Calculated properties

AM05 gives NbCo (Pm3̄m) (under uniaxial strain of +1% in the [111] direction) a net magnetic moment μ of 0.00 μB per atom.